DFT results

crystal  system  method  remark  Mo-Cl bond length in the transition state (breaking bond) [angstrom]  net adsorbate charge at the transition state from Bader analysis [e]  ZPE correction to E_a,fwd [eV]
the reaction MoCl2* → MoCl* + Cl* on Mo(110) precovered with 7.1 N per nm²  1.12 nm² cell  rev-vdW-DF2  the saddle has no imaginary mode on a rigid slab; the layer rearranges into a higher form than its reference, and a lower one may exist  2.78  0.15  -0.01